Computed values

Q: What does r2SCAN meta-GGA give for the (001) surface plane of Cu3SnF8 in No. 21 (half a plane of CuF2 termination above Cu)?
A: The direction-averaged surface stress (tensile positive) is 0.4 N/m.

Task: estimate the r2SCAN meta-GGA result for the (100) surface plane of SmTl in No. 221 (half a plane of Sm termination above Tl).
Answer: direction-averaged surface stress (tensile positive) 0.2 N/m

Q: What does r2SCAN meta-GGA give for the (010) surface plane of CaZn in No. 63 (Ca termination above Zn)?
A: The direction-averaged surface stress (tensile positive) is 0.3 N/m.

Q: What does r2SCAN meta-GGA give for the (11-1) surface plane of Cd5ZnO6 in No. 12 (O termination above 2 Cd)?
A: The direction-averaged surface stress (tensile positive) is 0.8 N/m.

Q: What does r2SCAN meta-GGA give for the (100) surface plane of YRh2 in No. 227 (half a plane of Y termination above 2 Rh)?
A: The direction-averaged surface stress (tensile positive) is 1.7 N/m.

Task: estimate the r2SCAN meta-GGA result for the (102) surface plane of YCuAs2 in No. 129 (CuAs termination above Y).
Answer: direction-averaged surface stress (tensile positive) 0.0 N/m

Q: What does r2SCAN meta-GGA give for the (110) surface plane of A15 Cr3Ir (half a plane of Cr termination above Cr and Ir)?
A: The direction-averaged surface stress (tensile positive) is -0.8 N/m.

Q: What does r2SCAN meta-GGA give for the (100) surface plane of marcasite iron ditelluride (half a plane of Fe termination above Te)?
A: The direction-averaged surface stress (tensile positive) is 0.9 N/m.

Q: What does r2SCAN meta-GGA give for the (102) surface of Mg2ZnIn in P4/mmm (ending in Mg over ZnIn)?
A: The direction-averaged surface stress (tensile positive) is 1.5 N/m.

Task: estimate the r2SCAN meta-GGA result for the (11-2) surface plane of Y5Rh2O12 in No. 12 (O termination above RhO4).
Answer: direction-averaged surface stress (tensile positive) 1.9 N/m

Task: estimate the r2SCAN meta-GGA result for the (10-10) surface plane of NdAuIn in No. 189 (Nd termination above Au).
Answer: direction-averaged surface stress (tensile positive) 1.0 N/m

Q: What does r2SCAN meta-GGA give for the (001) surface plane of Co5B16 in No. 51 (B termination above 2 Co, half a plane of B and 2 B)?
A: The direction-averaged surface stress (tensile positive) is 1.5 N/m.